First-principles data

With DFT-r2SCAN, we obtain for trigonal SrNbVO6 (10-10) (P3, trigonal) (terminated by a half-occupied layer of SrO2 over Nb, from the bulk band edges) an EA of 4.0 eV. Calculations on monoclinic NiS6F2 (010) (C2/m, monoclinic) (terminated by F over 2 S, from the bulk band edges) with DFT-HSE06 yield an IP of 6.8 eV. Calculations on the (110) surface plane of monoclinic dipotassium dodecafluorododecaborate (K2B12F12) (C2/c, monoclinic) (terminated by 2 F (out of 3 F) over a half-occupied layer of K, F (out of 3 F) and 2 B) with DFT-r2SCAN yield a γ_avg of 0.15 J/m2, a filled surface-state level above Ev of 0.30 eV and an average of the principal surface stresses (mean of both faces, tension positive) of -0.2 N/m. With DFT-r2SCAN, we obtain for orthorhombic BaNiGe (001) (Pnma, orthorhombic) (terminated by Ba over Ge) a surface relaxation Δz of the outer Ba atoms (relative to the slab center, outward positive) of -0.09 Å. Calculations on triclinic C18H20CuN4O6 (1-11) (P-1, triclinic) (terminated by H over OH4, from the bulk band edges) with r²SCAN+rVV10 yield an IP of 5.5 eV. Calculations on orthorhombic NbSi (010) (Cmcm, orthorhombic) (terminated by Si over Nb) with DFT-r2SCAN yield a work function Φ of 4.6 eV. Calculations on a random alloy of Lu1.5Bi0.5Sn2O7 (Fd-3m) with DFT-r2SCAN yield a formation energy per atom of -2.5 eV per atom. With DFT-r2SCAN, we obtain for the (001) surface plane of orthorhombic strontium orthogermanate (Sr2GeO4) (Fddd, orthorhombic) (terminated by 2 O over Sr2Ge) a surface energy γ of 0.8 J/m2. Calculations on the (001) surface of EuIrSi3 (I4mm) (ending in half a plane of Eu over Ir) with DFT-r2SCAN yield a work function Φ of 2.5 eV. Calculations on monoclinic SrFe3(P2O7)2 (100) (P21/c, monoclinic) (terminated by O (out of PO) over a half-occupied layer of Sr, P (out of PO) and O) with r²SCAN+U yield a filled surface-state level above Ev of 0.11 eV, an energy separation of unfilled surface states below the conduction-band bottom of 0.20 eV and a direction-averaged surface stress (tensile positive) of 0.3 N/m. With r²SCAN+rVV10 with HSE06 band edges, we obtain for arsenic substituting for germanium (AsGe) in monoclinic GeSb4S7 (P21/m, monoclinic) (at the defect's most favorable μ limit) a formation energy for EF in the middle of the band gap of 0.41 eV. Calculations on a bromine antisite on the oxygen site (BrO) in trigonal Ba2(BO3)Br (P-3m1, trigonal) with r²SCAN with HSE06 band edges yield a no. of unpaired e⁻ (charge +1) of 0.00, a no. of unpaired e⁻ (charge 0) of 1 and a no. of unpaired e⁻ (charge -1) of 0.00. With r²SCAN with HSE06 band edges, we obtain for a sulfur vacancy (VS) in orthorhombic BaAuSF (Cmme, orthorhombic) (at the defect's most favorable μ limit) a formation energy for EF in the middle of the band gap of 1.71 eV. Calculations on the (201) surface of MnNi6Ge (P4/mmm) (ending in MnNi6Ge over MnNi6Ge) with DFT-r2SCAN yield a μ_loc (topmost Ni atoms) of 0.60 μ_B and a μ_loc (topmost Mn atoms) of 3.86 μ_B. With DFT-r2SCAN, we obtain for B2 MgAu (111) (terminated by Au over Mg) a work function Φ of 4.2 eV. Calculations on a neutral O vacancy (on the site with bonds of Zr 2.15, Zr 2.17, Zr 2.26, Zr 2.27 Å) in ZrO2 (monoclinic, charge 0) with CCSD(T) embedded in RPA+ (remark: this method missed its lab check) yield a formation energy relative to ½ O2(g) of 6.90 eV. Calculations on magnesium substituting for aluminum complexed with an aluminum vacancy (MgAl–VAl) in alpha-aluminium oxide (R-3c, rhombohedral) with PBE0 (remark: Mg_Al–v_Al(0) can rearrange into a lower defect; Mg_Al–v_Al can rearrange into a lower defect) yield a (0/1−) CTL above the VBM of 1.91 eV. Calculations on an arsenic antisite on the gallium site complexed with magnesium substituting for gallium (AsGa–MgGa) in zinc-blende gallium(III) arsenide with DFT-HSE06 yield a (1+/0) CTL above the VBM of 0.74 eV, a (1+/0) CTL below the CBM of 0.61 eV, a (0/1−) CTL above the VBM of 1.09 eV and a (0/1−) CTL below the CBM of 0.25 eV. With r²SCAN+rVV10 with HSE06 band edges, we obtain for nitrogen substituting for sulfur (NS) in rhombohedral CsTmS2 (R-3m, rhombohedral) (remark: 4f levels left out) a (0/1−) CTL above the VBM of 0.85 eV and a (0/1−) CTL below the CBM of 2.15 eV. With DFT-HSE06, we obtain for oxygen substituting for nitrogen complexed with a gallium vacancy (ON–VGa) in hexagonal gallium(III) nitride an E_bind for (O_N–V_Ga)^{1+} from O_N^{1+} + V_Ga^{0} (> 0 is attractive) of 1.17 eV, an E_bind for (O_N–V_Ga)^{0} from O_N^{1+} + V_Ga^{1-} (> 0 is attractive) of 1.75 eV, an E_bind for (O_N–V_Ga)^{1-} from O_N^{1+} + V_Ga^{2-} (> 0 is attractive) of 2.15 eV and an E_bind for (O_N–V_Ga)^{2-} from O_N^{1+} + V_Ga^{3-} (> 0 is attractive) of 2.52 eV. Calculations on Mn on Ga's site in Ga4SiO8 (C2/m) (site 4i at 0.46 0 0.28) with r²SCAN with HSE06 band edges (remark: further charges may be stable) yield a PL FWHM (300 K, electron capture, initial charge +1) of 0.80 eV. Calculations on the (10-2) surface of NaFeMo2O8 (C2/c) (ending in O over O) with r²SCAN+U yield a surface energy γ of 0.3 J/m2. Calculations on tin substituting for indium (SnIn) in monoclinic ordered AgInTe1.5S0.5 (C2, monoclinic) with r²SCAN+rVV10 with HSE06 band edges yield a no. of unpaired e⁻ (charge +1) of 0.00, a no. of unpaired e⁻ (charge 0) of 1 and a no. of unpaired e⁻ (charge -1) of 0.00. Calculations on orthorhombic RbFeS2 (001) (Immm, orthorhombic) (terminated by Rb over S, from the bulk band edges) with DFT-HSE06 yield an EA of 2.2 eV. Calculations on interstitial chlorine (Cl_i) in 2H-tungsten disulphide (at the defect's most favorable μ limit) with r²SCAN+rVV10 with HSE06 band edges yield a ΔEf(q = +1) with the Fermi energy at the VBM of 3.74 eV and a ΔEf(q = -1) with the Fermi energy at the VBM of 4.55 eV. With r²SCAN+rVV10, we obtain for monoclinic C3H4KN7O (100) (P21, monoclinic) (terminated by a half-occupied layer of N over N, K, a half-occupied layer of N and N) a filled surface-state level above Ev of 0.12 eV and a direction-averaged surface stress (tensile positive) of 0.1 N/m. Calculations on the (001) surface plane of monoclinic PbBiO(AsO4) (C2/m, monoclinic) (terminated by O over As, from the bulk band edges) with DFT-HSE06 yield an IP of 8.6 eV. With r²SCAN+rVV10, we obtain for triclinic K2CdSb(SH)S3 (010) (P-1, triclinic) (terminated by K over K and S) a surface relaxation Δz of the outer K atoms (relative to the slab center, outward positive) of -0.14 Å. Calculations on a barium vacancy (VBa) in beta-dibarium titanate (Wyck. 4e, frac. coords [0.31, 0.16, 0.07]) with r²SCAN with HSE06 band edges (remark: further charges may be stable) yield a no. of unpaired e⁻ (charge 0) of 0.00, a no. of unpaired e⁻ (charge -1) of 1 and a no. of unpaired e⁻ (charge -2) of 0.00. Calculations on Y6MoO12 (R-3) with DFT-r2SCAN yield a shortest Mo–O distance of 1.93 Å and a shortest Y–O distance of 2.18 Å. With DFT-r2SCAN, we obtain for La and Zn on each other's sites in La2ZnO4 (Pnma) (charge: 0) (remark: ends as another defect, in which an exchanged atom lies far from the site that it was given) an energy required to interchange two atoms on nearby lattice sites of 2.55 eV. With DFT-HSE06, we obtain for triclinic Cu3Cr4(PO4)6 (001) (P-1, triclinic) (terminated by a half-occupied layer of O over Cr, from the bulk band edges) an EA of 4.3 eV.